DFT results

Calculations on the third transition state in the aqueous cleavage of the Ge-Ge bond of Ge(GeH3)F2-GeH3 (a cluster model of germanium) by F⁻ (3 further explicit waters, etchant at 1 mol/L, associative path; at this point: Ge-Ge breaks) with ωB97M-V/SMD//B3LYP-D4 yield a Ge-Ge Wiberg bond order (bond to the leaving group) of 0.17, an intrinsic atomic orbital charge on the central Ge of 1.40 e and an intrinsic atomic orbital charge on the leaving Ge of -0.36 e.
With ωB97X-D3(BJ), we obtain for the complex of Ga(C₂H₅)₂(CH₃) with Al(C₂H₅)(CH₃)₂ formed when Ga(C₂H₅)₃ and Al(CH₃)₃ exchange ligands in the gas phase (calculated as a singlet) an entropy at 298 K and 1 bar relative to the separated reactants of -199.8 J/(mol K), a Ga-Al distance (additional bond between the two reactants) of 2.54 Å, a Ga-Al Mayer bond order (additional bond between the two reactants) of 0.25, a Ga-C distance (additional bond between the two reactants) of 2.18 Å, a Ga-C Mayer bond order (additional bond between the two reactants) of 0.54 and a total Hirshfeld charge on the first reactant's atoms of -0.09 e.
Calculations on the reaction O-H* + InCl3 → O-InCl2* + HCl (first ligand exchange) on α-cristobalite SiO₂(101) with a single-silanol surface concentration of 4.9 × 10¹⁴ cm⁻² (1.63 nm² surface cell) with transition-state theory on HSE06-D3(BJ)//r2SCAN+rVV10 with a CCSD(T) cluster correction (remark: r2SCAN+rVV10 missed its lab check on barriers; the products lie above the transition state) yield a log10 of the rate constant of crossing the barrier in s⁻¹ (from the adsorbed state, 100 °C) of 3.0, a log10 of the rate constant of crossing the barrier in s⁻¹ (from the adsorbed state, 200 °C) of 4.9, a log10 of the rate constant of crossing the barrier in s⁻¹ (from the adsorbed state, 300 °C) of 6.1 and a log10 of the rate constant of crossing the barrier in s⁻¹ (from the adsorbed state, 400 °C) of 7.0.
Calculations on Al2 Ca1 Zn2 [I4/mmm] (r2SCAN-optimized geometry) with r2SCAN + Boltzmann transport with a constant mean free path (remark: this method missed its lab check) yield an ordinary weak-field Hall coefficient at 295 K (negative if electron-like) (field along a) of 1.17 ×10⁻¹⁰ m³/C, an ordinary weak-field Hall coefficient at 295 K (negative if electron-like) (field along c) of 2.48 ×10⁻¹⁰ m³/C and an ordinary weak-field Hall coefficient at 295 K (negative if electron-like) (averaged over directions) of 1.61 ×10⁻¹⁰ m³/C.
Calculations on the reaction Si-H + H2O → Si-OH + H2 of one molecule with one Si-H bond in a-SiCN:H with 21 at.% H (modeled as Si₄₆N₃₂C₂₆H₂₈) (one typical bond, r(Si–H) = 1.49 Å, CN(attacked Si) = 1 H + 1 N + 2 C, CN(leaving H) = 1 Si) with r2SCAN+rVV10 (remark: barely checked against measurements; the glass is a bond-switching model; other bonds change too; this glass's gap and easiest reactions may be those of defects; probably about 0.2 eV too low, to judge by coupled cluster on molecules) yield an activation barrier (from the molecule's lowest state beside the bond) of 1.73 eV.
Calculations on I41/amd TiO₂ (anatase) as a freestanding (100) slab 8 cation layers thick (2×1 in-plane cell, uptake of 4 HF per face per 72 Å²) with r2SCAN+rVV10 (remark: not checked against measurements) yield a surface stress along the cell's 7.55 Å edge (positive if tensile) of 0.56 N/m, a surface stress perpendicular to the cell's 7.55 Å edge (positive if tensile) of 0.43 N/m and a magnitude of the shear surface stress along the cell's 7.55 Å edge of 0.00 N/m.
Calculations on Ni/Si-terminated NiSi(111): SiI₃OC(CH₃)(CHC(CH₃)(O))* -> SiI₂OC(CH₃)(CHC(CH₃)(O))* + I* with optB88-vdW//rev-vdW-DF2 (remark: not checked against measurements; a lower, chelated state may have been missed) yield a reaction energy (each species adsorbed separately) of -1.61 eV.
Calculations on the reaction Si-O + HBr → Si-Br + H-O of one molecule with one Si-O bond in organosilicate glass (SiCOH) with 25% of its bridges as Si-CH₂-Si (Si₃₂C₁₆O₄₈H₃₂ model) (attack on Si bonded to 4 O, cleaving one typical 1.62 Å bond to O that bridges 2 Si at 144°) with PBE0-D3(BJ) on r2SCAN+rVV10 geometries (remark: barely checked against measurements; the glass is a bond-switching model; probably about 0.2 eV too low, to judge by coupled cluster on molecules; the attacked bond doesn't fully break) yield a transition-state energy (relative to the free gas and the empty glass) of 1.44 eV and an activation barrier (from the molecule's lowest state beside the bond) of 1.21 eV.
Calculations on a Nᵢ center in alpha-Al₂O₃ (global-minimum configuration found for each charge state) with DFT (r2SCAN) (remark: not checked against measurements) yield a lowest principal value of the elastic dipole (positive if it expands the crystal) (charge -1, Fermi level at the valence band top) of 8.0 eV, a middle principal value of the elastic dipole (positive if it expands the crystal) (charge -1, Fermi level at the valence band top) of 15.3 eV and a highest principal value of the elastic dipole (positive if it expands the crystal) (charge -1, Fermi level at the valence band top) of 24.1 eV.
With HSE06 (relaxed in HSE06), we obtain for N on O's site in amorphous In-Ga-Zn oxide (In:Ga:Zn = 3:1:2) (at an O site originally bonded to In at 2.08 Å, In at 2.09 Å, In at 2.12 Å) (remark: a learned potential made the glass; not checked against measurements, and a related check on crystals missed; one site in one model) a transition level below conduction band (+1/0) of 0.91 eV, a transition level below conduction band (0/-1) of 0.27 eV, a transition level above valence band (+1/-1) of 1.63 eV, a transition level above valence band (+1/0) of 1.31 eV and a transition level above valence band (0/-1) of 1.96 eV.
Calculations on a self-supporting film (orientation (0001), thickness 2.98 nm) of C1 W1 [P-6m2] (21-atomic-layer slab, W termination on both surfaces, 300 K, current ∥ [1-100]) with DFT (r2SCAN) (remark: not checked against measurements) yield a ballistic conductance per width of 11.7 G₀/nm, a ballistic conductance per cross-sectional area of 0.304 ×10¹⁵ S/m², a ratio to the bulk's ballistic conductance per area of 1.15 and a ratio to the bulk's conductivity (at the same constant relaxation time) of 1.10.
With HSE06 on r2SCAN geometries, we obtain for an O atom (bonded to 3 In and 1 Ga; 2.55 Å from the defect) at interstitial H (charge -1; as H on metal; nearest metals In at 1.8 Å, In at 2.2 Å, In at 2.5 Å, In at 3.0 Å and In at 3.2 Å) in amorphous In-Ga oxide (In:Ga = 2:1) (remark: such values missed their lab check; a learned potential made the glass; usually not the lowest form at this charge; includes a lasting rearrangement of the glass) a quadrupole coupling C_Q of ¹⁷O of -3.57 MHz.
With DD-PBE0, we obtain for Cl occupying the oxygen site in amorphous 2:2:1 In-Ga-Zn oxide (O site, pre-defect bonds 1.82/1.86 Å to Ga and 1.95 Å to Zn, EF = EC, vs. ½Cl₂ and ½O₂) (remark: a learned potential made the glass; not checked against measurements; one site in one model; includes a lasting rearrangement of the glass) a formation energy (charge -1) of 2.67 eV.
With detailed balance with unit sticking on rev-vdW-DF2, we obtain for SiCl₃CH₂CHCH₂ on Ni-terminated δ-Ni₂Si(100), indexed with b < a < c (remark: this method missed its lab check on binding energies) a log10 of the desorption rate constant in s⁻¹ (200 °C) of 1.0, a log10 of the desorption rate constant in s⁻¹ (300 °C) of 4.1 and a log10 of the desorption rate constant in s⁻¹ (400 °C) of 6.2.
Calculations on a V_Si-Hᵢ pair in zinc-blende SiGe (an ordered alloy, charge 0, spin 1/2, about Cs symmetry, nucleus: Ge with 3 Si at 2.40 to 2.50 Å and 1 H at 2.75 Å, 3.71 Å from the atom with the most spin, mean of 2 alike) with DD-PBE0 on HSE06 geometries (remark: rough, as it's sensitive to the k-mesh; the isotropic part lacks core polarization) yield an isotropic ⁷³Ge hyperfine coupling a of -22.2 MHz and an axial ⁷³Ge hyperfine coupling b (A∥ = a + 2b) of -1.42 MHz.
Calculations on Ba3Al5 [P63/mmc] (r2SCAN structure) with r2SCAN + SOC yield a ballistic conductance per area (across the (0001) plane) of 0.242 ×10¹⁵ S/m², a ballistic conductance per area (across the (10-10) plane) of 0.185 ×10¹⁵ S/m², a ballistic conductance per area (across the (11-20) plane) of 0.187 ×10¹⁵ S/m² and a ballistic conductance per area (across the (10-11) plane) of 0.206 ×10¹⁵ S/m².
With r2SCAN+rVV10, we obtain for the removal of one surface atom as SiCl(g) on silicon (100) surface, initially bare with p(2×2) buckled dimers, with 1.7 × 10¹⁴ Cl atoms/cm² adsorbed (surface unit cell of 1.18 nm²) (remark: not checked against measurements; an upper bound) a removal energy (at the easiest site found, with any ligands taken from the surface) of 5.92 eV.
Calculations on the gas-phase reaction [InMe2(vinyl)]2 → 2 InMe2(vinyl) with a collision-limit estimate on CCSD(T)//PBE0-D3(BJ) (remark: not checked against measurements) yield a log10 of an upper bound on the high-pressure rate constant in s⁻¹ (200 °C) of 10.3, a log10 of an upper bound on the high-pressure rate constant in s⁻¹ (300 °C) of 11.9 and a log10 of an upper bound on the high-pressure rate constant in s⁻¹ (400 °C) of 13.0.
Calculations on WCl₄ on the (110) surface of tungsten with RPBE//rev-vdW-DF2 (remark: the same calculation in rev-vdW-DF2 missed its lab check on binding energies) yield a harmonic free energy of adsorption at 10 Pa (200 °C) of -1.87 eV, a harmonic free energy of adsorption at 10 Pa (300 °C) of -1.57 eV and a harmonic free energy of adsorption at 10 Pa (400 °C) of -1.28 eV.
Calculations on an O atom (in C5MoO5; bonded to C, and to 2 Mo of the surface) of the adsorbed product of the step Mo(CO)6 → Mo(CO)5* + CO* on bare Mo(110) (coverage 0.89 per nm²) with RPBE ΔSCF on r2SCAN+rVV10 geometries (remark: its lab check passed, but had no case like this; the product may have lower forms) yield a core-level O 1s binding energy (from the Fermi level, calibrated to one measured line) of 531.30 eV.
With ωB97M-V/SMD//B3LYP-D4, we obtain for the aqueous cleavage of the Si-N bond of Si(NH2)3-N(SiH3)2 (a cluster model of silicon nitride) by acid hydrolysis with H3O⁺ (3 further explicit waters, etchant at 1 mol/L, associative path) (remark: this method missed its lab check) an electronic energy of the product complex relative to the separated reactants of -186.2 kJ/mol.
Calculations on CH₃C(CH₂)CH₃/Al₃Sc(111) with mixed Al/Sc termination with RPBE//rev-vdW-DF2 (remark: the same calculation in rev-vdW-DF2 missed its lab check) yield an adsorption energy (negative if bound) of 0.06 eV and a formation energy (against CH4(g) and H2(g)) of 3.74 eV.
With PBE0-D3(BJ)//ωB97X-D3(BJ), we obtain for the gas-phase dissociative ionization e⁻ + Hf(GeH3)Cl3 → HfCl3 + GeH3⁺ + 2 e⁻ (remark: not checked against measurements) a thermochemical threshold energy at 0 K of 10.63 eV.
Calculations on interstitial H in amorphous In-Ga oxide (In:Ga = 1:5) (180-atom sample no. 3, Fermi level at the conduction band minimum, against ½H2) with HSE06 (relaxed in HSE06) (remark: a learned potential made the glass; not checked against measurements) yield a formation energy at the most stable site (charge +1) of -1.02 eV and a formation energy at the most stable site (charge -1, counting only the hydride at -1) of 0.70 eV.